First-principles data

[r2SCAN with HSE06's shift] glassy SiC11.5 (density 3.226 g/cm³) (remark: a learned potential made the glass; this method failed a lab check: refractive index): index of refraction (n) for 633 nm light = 2.628
[r2SCAN] glassy HfLuON (32.1 at.% Hf, 7.5 at.% Lu, 30.2 at.% O and 30.2 at.% N) (remark: a learned potential made the glass): static dielectric constant = 21.5
[r2SCAN+rVV10] glassy silicon phosphorus boron oxide (Si0.5P0.3B0.2O2.05) (remark: a learned potential made the glass): ρ = 2.312 g/cm³, elastic modulus = 59.3 GPa, mean cation coordination number = 3.88, average bond length = 1.557 Å, ΔE_form = -2.63 eV atom⁻¹
[r2SCAN] amorphous Ni71B29 (remark: a learned potential made the glass): ρ = 8.122 g/cm³, mean coordination = 11.7, average bond length = 2.332 Å, ΔE_form = -0.145 eV atom⁻¹
[r2SCAN] amorphous Ge33Te41S26 (remark: a learned potential made the glass): static dielectric constant = 14.6
[r2SCAN with HSE06's shift] amorphous N51Si49 at 2.551 g/cm³ (remark: a learned potential made the glass; this method failed a lab check: refractive index): index of refraction (n) for 633 nm light = 2.241
[r2SCAN with HSE06's shift] glassy SiBON (35.1 at.% Si, 7.2 at.% B, 11 at.% O and 46.7 at.% N) (remark: a learned potential made the glass): calculated optical band gap E_g from the Tauc plot = 4.52 eV, index of refraction (n) for 633 nm light = 1.949
[r2SCAN] amorphous Zr50La25Nb25 oxide (remark: a learned potential made the glass): static dielectric constant = 23.5